Calculated properties

HSE03 gives c-hafnium(IV) oxide a calculated direct band gap of 5.126 eV. Experimentally, HfO2 (phase not stated) has a smallest direct gap of 5.9 eV.
PET-MAD-S 1.6 (machine-learned potential) predicts that B3Ga2InN6 (P3m1, no. 156) has a formation energy from the elements of -0.35 eV atom⁻¹.